DFT results

non-crystalline InGaZnO4, O atom (of a hydroxyl; neighbours Ga at 1.90 Å (which has 4 O), In at 2.17 Å (5 O); H at 0.981 Å; 0.98 Å from the defect) at interstitial H (charge +1; as a hydroxyl; nearest metals Ga at 2.5 Å, Ga at 2.6 Å, In at 2.6 Å, Ga at 2.9 Å and Zn at 3.1 Å) by HSE06 ΔSCF on r2SCAN geometries (remark: a learned potential made the glass; without the cell's charged background, about 0.2 eV higher per unit of positive charge) => core-electron binding energy shift ΔCEBE of O 1s from the O mean in the defect-free film 1.84 eV